(110) surface of GaAs capped with one OH on each top-layer Ga and one H on each top-layer As, etch step *Ga + *AsH2 + HBr(g) → *Ga-Br + AsH3(g) (HBr turning AsH2 into AsH3; once the site has reacted with 1 HBr), surface unit cell of 1.35 nm² by r²SCAN+rVV10 (remark: not checked against measurements; the surface is metastable, as it has a lower form) -> ΔE_rxn (separated reactants → separated products) -0.35 eV
amorphous In-Ga-Zn oxide (In:Ga:Zn = 3:1:2), O atom (bonded to 2 In and 2 Zn; 2.98 Å from the defect) at an O vacancy holding one H (charge -1; as H on metal; the missing O was bonded to 1 In and 3 Zn; nearest metals Zn at 1.7 Å, Zn at 1.9 Å, In at 2.0 Å, Zn at 2.1 Å and Zn at 3.3 Å) by LAK on r²SCAN geometries (remark: such values missed their lab check; a learned potential made the glass; it may ionize in a larger cell; metals trap two of the electrons, and in HSE06 such forms are almost never as stable as charge +1) -> C_Q (e²qQ/h) of ¹⁷O 2.90 MHz